Computed values

Calculations on PuTc4As2 in Cmmm with DFT-r2SCAN yield a mean Pu Bader volume of 20.8 Å^3, a mean Tc Bader volume of 15.3 Å^3 and a mean As Bader volume of 18.5 Å^3.